Computed values

According to HSE06 on r²SCAN geometries, Co interstitial migration in TiTaN₂ (titanium tantalum nitride) (No. 141) (chemically ordered alloy) (remark: not checked against measurements; a hybrid on so coarse a k-mesh is unreliable in a metal) has an E_m along [010] of 0.87 eV. At the DFT-HSE06 level, Si interstitial migration in InP (indium phosphide) (path: the lowest for long-range travel, charge +2) shows a migration barrier E_m of 1.30 eV. At the PBEsol on r²SCAN geometries level, Si diffusion by exchange with a vacancy in HfN (hafnium nitride) (No. 225) (substituting for Hf, as a complex with a vacant Hf site) (remark: not checked against measurements; activation energies built on it missed their lab check) shows an E_m (3D) of 4.35 eV and a peak energy of the highest impurity–vacancy exchange step, measured from the most strongly bound impurity–vacancy pair of 0.75 eV. According to DFT-r2SCAN, Pd diffusion by exchange with a vacancy in Ni-Al compound NiAl (No. 221) (substituting for Al, as a complex with a vacant Al site) (remark: not checked against measurements; an upper bound; activation energies built on it missed their lab check) has an E_m (3D) of 2.36 eV and a peak energy of the highest impurity–vacancy exchange step, measured from the most strongly bound impurity–vacancy pair of 1.06 eV.